Relaxed structures from a DFT study of the Si vacancy at the Si core of the 90° Shockley partial in SiC (F-43m)

They can include metastable forms and reference structures, such as a clean host or a free molecule. Learned potentials proposed many of the starting structures, and made any amorphous part.

The defect in the dipole's cell (C288Si287), relaxed in r2SCAN:
575
Lattice="15.0888 -15.1411 0.0158 16.9147 15.1411 -0.0209 0 0 12.3218" pbc="T T T"
C 15.725 -12.927 0.017
Si 17.476 -12.285 0.021
C 12.057 -10.418 0.014
C 17.402 -10.398 0.014
Si 13.84 -9.781 0.013
Si 19.155 -9.742 0.009
C 8.443 -7.884 0.02
C 13.825 -7.886 0.008
C 19.14 -7.868 0.005
Si 15.609 -7.256 0.007
Si 10.242 -7.244 0.007
C 20.928 -5.377 0.005
Si 22.701 -4.783 0.021
Si 6.635 -4.665 0.015
C 22.753 -2.897 0.021
C 27.852 -2.916 0.008
C 6.599 -2.747 0.015
Si 2.902 -2.192 0.019
C 2.656 -0.306 0.044
Si 0.839 0.322 0.011
C 27.272 2.156 0.007
C 5.901 2.271 -0.001
Si 29.05 2.827 -0.003
C 12.829 4.73 -0.003
C 18.143 4.733 -0.002
C 23.546 4.681 0.03
Si 25.351 5.329 0.007
Si 14.604 5.359 -0.003
Si 19.944 5.357 0.004
C 9.343 7.245 -0.004
C 14.627 7.243 0.003
C 19.971 7.26 0.003
Si 11.106 7.853 0.017
Si 16.397 7.882 -0.001
Si 21.765 7.898 0.009
C 11.085 9.716 0.046
C 16.369 9.772 -0.004
C 21.756 9.811 0
Si 12.832 10.355 0.005
Si 18.138 10.411 -0.005
C 18.051 12.301 -0.01
Si 14.479 12.907 -0.015
Si 6.28 0.411 0.077
Si 23.54 2.756 0.065
Si 24.525 -2.322 0.17
C 25.058 -0.499 0.607
C 26.595 -0.494 1.317
C 13.062 -12.938 1.55
C 20.04 -10.366 1.54
C 11.131 -7.892 1.55
C 16.493 -7.886 1.546
C 21.778 -7.877 1.54
Si 12.93 -7.257 1.548
Si 18.263 -7.25 1.545
Si 23.548 -7.29 1.548
C 12.965 -5.356 1.545
C 18.292 -5.369 1.541
Si 20.066 -4.751 1.543
Si 9.367 -4.668 1.521
Si 14.769 -4.733 1.542
C 20.147 -2.867 1.536
C 9.407 -2.75 1.478
C 14.869 -2.841 1.538
Si 11.28 -2.167 1.517
Si 16.684 -2.208 1.532
C 22.166 -0.38 1.486
C 11.516 -0.28 1.495
C 16.907 -0.321 1.515
Si 13.366 0.332 1.51
Si 18.74 0.31 1.492
Si 30.188 0.31 1.514
C 3.284 2.231 1.542
C 13.589 2.212 1.525
C 18.943 2.198 1.523
C 8.418 2.491 1.525
Si 15.386 2.842 1.528
Si 20.783 2.804 1.53
Si 5.006 2.906 1.53
Si 10.175 2.918 1.537
C 15.475 4.73 1.536
C 20.839 4.709 1.541
C 26.244 4.663 1.541
C 10.214 4.786 1.535
Si 6.703 5.406 1.515
Si 11.979 5.373 1.542
Si 17.261 5.365 1.537
C 17.288 7.257 1.539
Si 13.746 7.87 1.545
Si 19.072 7.893 1.541
C 13.718 9.748 1.547
C 19.052 9.791 1.538
Si 15.469 10.394 1.537
Si 20.837 10.438 1.539
C 15.382 12.281 1.525
Si 17.124 12.93 1.526
C 16.907 14.821 1.522
Si 14.825 -12.297 1.555
C 14.743 -10.408 1.552
Si 11.133 -9.808 1.555
Si 16.511 -9.773 1.552
Si 7.545 -7.233 1.561
C 23.544 -5.442 1.557
C 7.554 -5.301 1.554
Si 25.295 -4.836 1.624
C 3.857 -2.802 1.56
Si 21.922 -2.271 1.55
Si 26.97 -2.329 1.555
Si 5.655 -2.134 1.573
C 5.436 -0.244 1.616
Si 3.537 0.349 1.562
Si 26.27 2.725 1.553
Si 22.65 5.327 1.568
C 11.987 7.239 1.553
C 22.667 7.251 1.551
C 25.266 -2.993 1.714
C 24.381 2.106 1.656
Si 23.917 0.233 1.868
Si 8.573 -2.121 3.05
C 19.532 -0.335 3.048
C 29.29 -0.337 3.014
Si 21.33 0.269 3.014
Si 27.409 0.264 2.965
C 15.728 -12.928 3.093
Si 17.477 -12.287 3.098
C 12.054 -10.427 3.091
C 17.401 -10.403 3.091
Si 13.838 -9.786 3.09
Si 19.154 -9.759 3.087
C 8.442 -7.889 3.099
C 13.825 -7.89 3.086
C 19.134 -7.886 3.085
Si 15.609 -7.258 3.085
Si 20.896 -7.268 3.081
Si 10.238 -7.239 3.088
C 15.645 -5.368 3.08
C 20.904 -5.412 3.083
C 10.257 -5.315 3.078
Si 22.67 -4.842 3.09
Si 12.075 -4.705 3.081
Si 17.43 -4.735 3.079
Si 6.654 -4.649 3.102
C 22.676 -3.017 3.087
C 27.855 -2.902 3.102
C 12.147 -2.802 3.078
C 17.529 -2.848 3.072
C 6.648 -2.689 3.107
Si 2.888 -2.197 3.092
Si 13.998 -2.197 3.074
Si 19.319 -2.223 3.072
C 2.661 -0.304 3.085
C 14.209 -0.31 3.061
Si 0.847 0.323 3.071
Si 16.052 0.322 3.057
Si 10.76 0.375 3.06
C 10.993 2.245 3.07
C 16.254 2.208 3.063
C 21.648 2.156 3.093
C 27.247 2.161 3.066
C 5.827 2.346 3.096
Si 18.065 2.838 3.064
Si 29.039 2.816 3.063
Si 12.765 2.854 3.075
Si 7.565 2.971 3.071
C 12.837 4.734 3.081
C 18.146 4.732 3.074
C 23.542 4.679 3.129
C 7.571 4.828 3.067
Si 25.351 5.324 3.088
Si 9.34 5.402 3.074
Si 14.609 5.361 3.079
Si 19.947 5.355 3.08
C 14.628 7.244 3.083
C 9.339 7.256 3.08
C 19.974 7.261 3.08
Si 11.108 7.848 3.1
Si 16.396 7.882 3.08
Si 21.77 7.901 3.087
C 11.095 9.701 3.127
C 16.367 9.771 3.077
C 21.765 9.823 3.081
Si 12.832 10.359 3.093
Si 18.133 10.408 3.075
C 18.042 12.298 3.067
Si 14.474 12.916 3.057
C 9.083 -0.347 3.183
Si 6.055 0.504 3.228
Si 23.528 2.756 3.185
Si 24.358 -2.346 3.266
C 23.841 -0.512 3.731
C 22.297 -0.5 4.401
Si 8.117 0.53 4.382
C 26.739 -0.381 4.549
C 13.046 -12.941 4.625
Si 14.817 -12.304 4.632
C 14.739 -10.413 4.631
C 20.029 -10.361 4.64
Si 11.152 -9.787 4.632
Si 16.507 -9.776 4.631
C 11.142 -7.881 4.626
C 16.49 -7.889 4.626
C 21.775 -7.866 4.627
Si 12.936 -7.252 4.624
Si 18.259 -7.253 4.624
Si 23.547 -7.278 4.637
Si 7.543 -7.241 4.641
C 12.97 -5.354 4.615
C 18.287 -5.374 4.621
C 23.546 -5.423 4.643
C 7.55 -5.314 4.639
Si 20.059 -4.762 4.62
Si 9.366 -4.681 4.633
Si 14.772 -4.73 4.617
C 20.132 -2.889 4.616
C 3.816 -2.834 4.631
C 9.398 -2.76 4.639
C 14.874 -2.839 4.607
Si 21.904 -2.327 4.608
Si 26.965 -2.272 4.632
Si 5.584 -2.156 4.64
Si 11.28 -2.153 4.638
Si 16.685 -2.205 4.609
C 16.903 -0.318 4.596
Si 13.402 0.338 4.624
Si 18.718 0.315 4.589
Si 30.167 0.308 4.573
C 3.258 2.228 4.633
C 13.622 2.22 4.611
C 18.931 2.204 4.608
C 8.432 2.343 4.596
Si 15.407 2.845 4.609
Si 20.763 2.818 4.616
Si 26.341 2.804 4.639
Si 4.978 2.91 4.64
Si 10.186 2.918 4.609
C 15.485 4.734 4.617
C 20.831 4.717 4.625
C 26.28 4.707 4.624
C 10.211 4.779 4.611
Si 22.642 5.336 4.649
Si 6.691 5.418 4.61
Si 11.98 5.376 4.625
Si 17.267 5.364 4.616
C 11.988 7.24 4.636
C 17.288 7.255 4.619
C 22.662 7.253 4.632
Si 13.749 7.869 4.625
Si 19.069 7.885 4.621
C 13.721 9.744 4.627
C 19.041 9.778 4.616
Si 15.469 10.397 4.616
Si 20.82 10.418 4.619
C 15.38 12.287 4.603
Si 17.124 12.931 4.605
C 16.909 14.824 4.587
Si 25.304 -4.824 4.682
C 25.282 -2.972 4.739
C 5.191 -0.287 4.691
C 11.554 -0.264 4.654
Si 3.44 0.335 4.652
C 24.556 2.14 4.742
Si 24.99 0.259 4.954
C 7.786 -0.294 6.037
Si 21.501 0.261 6.044
C 12.191 -2.827 6.145
Si 14.025 -2.199 6.149
Si 19.329 -2.219 6.147
Si 8.319 -2.149 6.112
C 14.279 -0.315 6.139
C 19.614 -0.336 6.094
C 29.375 -0.339 6.131
Si 16.074 0.322 6.137
Si 27.575 0.262 6.083
C 16.265 2.211 6.15
C 21.68 2.158 6.135
C 11.069 2.353 6.149
Si 18.067 2.842 6.15
Si 7.578 2.954 6.13
C 7.572 4.807 6.141
Si 9.34 5.398 6.15
Si 14.481 12.908 6.146
C 15.714 -12.929 6.177
Si 17.461 -12.286 6.182
C 12.058 -10.42 6.174
C 17.396 -10.398 6.174
Si 13.84 -9.782 6.173
Si 19.146 -9.74 6.17
C 8.443 -7.889 6.181
C 13.826 -7.887 6.167
C 19.136 -7.866 6.166
Si 10.244 -7.251 6.168
Si 15.609 -7.256 6.166
Si 20.903 -7.243 6.165
C 15.644 -5.364 6.16
C 20.926 -5.372 6.166
C 10.276 -5.343 6.155
Si 22.701 -4.781 6.181
Si 6.603 -4.703 6.178
Si 12.09 -4.72 6.156
Si 17.43 -4.732 6.16
C 22.753 -2.896 6.182
C 27.853 -2.915 6.169
C 6.526 -2.813 6.178
C 17.531 -2.842 6.152
Si 2.886 -2.198 6.181
C 2.635 -0.309 6.202
Si 0.827 0.321 6.171
Si 6.036 0.36 6.214
C 27.272 2.156 6.168
C 5.87 2.258 6.165
Si 23.539 2.754 6.225
Si 29.051 2.825 6.158
Si 12.819 2.901 6.153
C 18.147 4.733 6.158
C 23.545 4.679 6.19
C 12.864 4.768 6.162
Si 25.351 5.326 6.168
Si 14.626 5.379 6.16
Si 19.944 5.353 6.164
C 9.339 7.25 6.158
C 14.637 7.257 6.165
C 19.965 7.251 6.164
Si 11.105 7.857 6.179
Si 16.402 7.888 6.16
Si 21.755 7.883 6.17
C 11.085 9.719 6.207
C 16.368 9.775 6.158
C 21.733 9.784 6.162
Si 12.833 10.357 6.166
Si 18.134 10.409 6.157
C 18.041 12.298 6.151
Si 24.525 -2.322 6.331
Si 10.904 0.505 6.261
C 25.059 -0.498 6.768
Si 8.812 0.516 7.325
C 26.596 -0.493 7.478
C 9.417 -2.747 7.612
C 22.163 -0.379 7.646
C 8.447 2.329 7.636
C 13.061 -12.938 7.713
Si 14.823 -12.298 7.719
C 14.742 -10.409 7.715
C 20.029 -10.362 7.699
Si 11.134 -9.811 7.716
Si 16.509 -9.773 7.715
C 11.133 -7.896 7.71
C 16.492 -7.885 7.708
C 21.773 -7.869 7.701
Si 12.932 -7.259 7.708
Si 23.545 -7.285 7.71
Si 7.546 -7.236 7.723
Si 18.261 -7.248 7.707
C 12.969 -5.358 7.701
C 18.291 -5.366 7.702
C 23.543 -5.439 7.718
C 7.555 -5.305 7.712
Si 9.373 -4.673 7.671
Si 14.771 -4.731 7.701
Si 20.065 -4.748 7.705
C 20.144 -2.864 7.697
C 3.834 -2.817 7.725
C 14.875 -2.837 7.696
Si 21.921 -2.269 7.711
Si 26.971 -2.328 7.716
Si 11.336 -2.158 7.67
Si 16.689 -2.204 7.692
Si 5.617 -2.148 7.742
C 11.752 -0.302 7.709
C 16.918 -0.317 7.678
Si 3.491 0.342 7.745
Si 13.491 0.327 7.696
Si 18.745 0.312 7.654
Si 30.19 0.311 7.68
C 3.262 2.228 7.705
C 13.64 2.219 7.692
C 18.947 2.2 7.686
Si 26.271 2.724 7.715
Si 15.415 2.85 7.694
Si 20.785 2.804 7.693
Si 4.979 2.908 7.692
Si 10.196 2.954 7.68
C 15.49 4.737 7.699
C 20.84 4.708 7.703
C 26.244 4.662 7.703
C 10.217 4.803 7.696
Si 22.65 5.326 7.729
Si 6.69 5.418 7.675
Si 11.987 5.385 7.7
Si 17.27 5.368 7.699
C 11.99 7.247 7.715
C 22.667 7.249 7.712
C 17.29 7.259 7.701
Si 13.749 7.875 7.706
Si 19.072 7.89 7.702
C 13.719 9.752 7.709
C 19.046 9.786 7.7
Si 15.47 10.397 7.699
Si 20.827 10.428 7.701
C 15.383 12.282 7.689
Si 17.124 12.931 7.692
C 16.913 14.822 7.693
Si 25.294 -4.835 7.785
C 5.328 -0.261 7.803
C 24.38 2.106 7.818
C 25.267 -2.992 7.876
Si 23.915 0.233 8.028
C 9.119 -0.283 8.999
Si 27.409 0.264 9.127
C 13.825 -7.89 9.248
C 19.133 -7.885 9.247
Si 15.608 -7.257 9.247
Si 20.894 -7.266 9.244
Si 10.24 -7.239 9.246
C 15.644 -5.366 9.242
C 20.903 -5.41 9.245
C 10.264 -5.317 9.23
Si 12.084 -4.713 9.239
Si 17.429 -4.734 9.242
C 22.675 -3.016 9.248
C 12.172 -2.815 9.236
C 17.528 -2.846 9.236
Si 14.019 -2.196 9.238
Si 19.319 -2.221 9.235
Si 8.618 -2.108 9.184
C 19.532 -0.333 9.214
C 29.29 -0.337 9.178
Si 10.868 0.34 9.204
Si 16.082 0.322 9.239
Si 21.33 0.27 9.177
C 11.008 2.237 9.207
C 16.266 2.21 9.236
C 27.247 2.162 9.228
C 5.823 2.354 9.237
Si 18.071 2.84 9.232
Si 29.039 2.816 9.226
Si 12.777 2.854 9.224
Si 7.568 2.967 9.172
C 12.841 4.735 9.237
C 18.151 4.735 9.238
C 7.574 4.819 9.202
Si 9.338 5.408 9.229
Si 14.613 5.363 9.237
Si 19.951 5.358 9.243
C 14.63 7.245 9.244
C 9.338 7.26 9.241
C 19.977 7.265 9.242
Si 16.398 7.884 9.241
Si 21.773 7.906 9.248
C 16.368 9.772 9.239
C 21.771 9.83 9.24
Si 18.135 10.409 9.238
C 18.044 12.299 9.233
Si 14.475 12.917 9.22
C 15.727 -12.928 9.261
Si 17.477 -12.288 9.268
C 12.054 -10.426 9.254
C 17.4 -10.403 9.256
Si 13.838 -9.785 9.253
Si 19.152 -9.758 9.251
C 8.443 -7.888 9.26
Si 22.669 -4.841 9.252
Si 6.663 -4.637 9.257
C 27.855 -2.901 9.264
C 6.665 -2.671 9.257
Si 2.892 -2.196 9.264
C 2.669 -0.303 9.286
C 14.272 -0.311 9.26
Si 0.852 0.323 9.253
C 21.649 2.157 9.256
Si 23.528 2.756 9.347
C 23.543 4.68 9.291
Si 25.351 5.325 9.25
Si 11.108 7.85 9.261
C 11.095 9.703 9.289
Si 12.832 10.36 9.255
Si 24.357 -2.346 9.428
Si 6.055 0.506 9.383
C 23.841 -0.511 9.892
Si 8.177 0.519 10.354
C 22.298 -0.5 10.563
C 26.737 -0.381 10.71
Si 30.167 0.308 10.738
C 8.421 2.345 10.684
Si 10.163 2.911 10.733
C 13.047 -12.941 10.789
Si 14.819 -12.302 10.797
C 14.739 -10.412 10.795
C 20.036 -10.361 10.799
Si 11.151 -9.785 10.794
Si 16.508 -9.775 10.794
C 11.141 -7.878 10.787
C 16.49 -7.888 10.789
C 21.779 -7.872 10.784
Si 12.936 -7.252 10.787
Si 18.26 -7.254 10.786
Si 23.548 -7.278 10.798
Si 7.546 -7.231 10.801
C 12.97 -5.355 10.78
C 18.286 -5.374 10.783
C 23.546 -5.424 10.804
C 7.56 -5.299 10.796
Si 20.059 -4.763 10.783
Si 25.304 -4.824 10.844
Si 9.377 -4.672 10.781
Si 14.772 -4.732 10.782
C 20.132 -2.889 10.779
C 3.846 -2.816 10.794
C 9.434 -2.759 10.768
C 14.875 -2.842 10.779
Si 21.904 -2.327 10.77
Si 26.964 -2.272 10.793
Si 11.298 -2.176 10.784
Si 16.687 -2.206 10.778
Si 5.63 -2.128 10.808
C 11.532 -0.287 10.813
C 16.912 -0.319 10.779
Si 3.5 0.34 10.846
Si 13.392 0.331 10.793
Si 18.722 0.315 10.761
C 3.277 2.229 10.798
C 13.599 2.212 10.776
C 18.933 2.205 10.776
Si 15.394 2.842 10.774
Si 20.764 2.819 10.781
Si 26.341 2.805 10.8
Si 4.997 2.911 10.794
C 15.479 4.73 10.778
C 20.833 4.721 10.788
C 26.28 4.708 10.785
C 10.21 4.773 10.761
Si 22.644 5.341 10.812
Si 6.701 5.409 10.758
Si 11.974 5.369 10.778
Si 17.265 5.364 10.778
C 11.987 7.235 10.796
C 17.289 7.256 10.78
C 22.666 7.26 10.794
Si 13.747 7.866 10.785
Si 19.073 7.89 10.782
C 13.722 9.741 10.788
C 19.051 9.787 10.778
Si 15.469 10.396 10.778
Si 20.835 10.433 10.779
C 15.381 12.287 10.766
Si 17.125 12.932 10.77
C 16.907 14.823 10.757
C 25.281 -2.972 10.9
C 5.295 -0.262 10.913
C 24.556 2.141 10.903
Si 24.989 0.259 11.114
C 8.305 -0.211 12.067
Si 21.503 0.261 12.207
Si 27.573 0.262 12.244
Si 20.908 -7.25 12.325
C 15.644 -5.365 12.324
C 10.272 -5.333 12.318
Si 12.086 -4.719 12.322
Si 17.43 -4.735 12.323
C 12.179 -2.825 12.317
C 17.532 -2.845 12.317
Si 14.012 -2.206 12.318
Si 19.33 -2.22 12.31
Si 8.431 -2.084 12.266
C 14.235 -0.319 12.318
C 19.619 -0.337 12.26
C 29.37 -0.34 12.291
Si 16.052 0.319 12.309
Si 10.617 0.417 12.312
C 16.249 2.207 12.314
C 21.681 2.158 12.297
C 10.949 2.26 12.298
Si 18.059 2.841 12.312
Si 7.603 2.933 12.265
Si 12.746 2.85 12.309
C 7.585 4.802 12.291
Si 9.346 5.39 12.307
